- As1 Ca2 Mg1 Sb1 (Cmc2<sub>1</sub>): DFT (PBEsol) volume 27.1 Å³/atom
- Au2 Sn1 Sr3 (101) surface (P4/mmm), film 7.2 angstroms in thickness: SOGGA density of states within about 0.2 eV of the Fermi level 0.460 states/eV per atom
- C4 N4 Nb1 Ta6 W1 (Fmm2): PET-OMAD-S (machine-learned potential) shear modulus (Hill average) 185.5 GPa, Young's modulus (Hill average) 462.3 GPa, highest zone-centre vibration of the computed cell 620.5 cm⁻¹, energy of mixing from Ta3NbC2N2 and Ta3WC2N2 in the Pmm2 structure -8.053 meV/atom, Poisson's ratio (Hill average) 0.246, longitudinal speed of sound in a polycrystal 6.261 km/s
- C3 Hf2 Ta2 (C2/m): DFT (r2SCAN) shortest distance between two atoms 2.160 Å